| compound | system | theory | remark | ¹¹⁵In quadrupolar coupling constant C_Q [MHz] | quadrupolar asymmetry |
|---|---|---|---|---|---|
| amorphous mixed oxide of indium, gallium and zinc in the atomic proportions 10:1:1 | In atom (neighbours O at 2.06, 2.09, 2.13, 2.16 and 2.23 Å; nearest metal In at 3.20 Å; 2.72 Å from the defect) at interstitial H (charge +1; as a hydroxyl; nearest metals In at 2.7 Å, In at 2.7 Å, In at 2.7 Å, In at 3.2 Å and In at 3.2 Å) | LAK on r2SCAN geometries | such values missed their lab check, which had only other elements; a learned potential made the glass; the structure isn't a minimum in HSE06; the sign means little, as η is near 1 | -189 | 0.97 |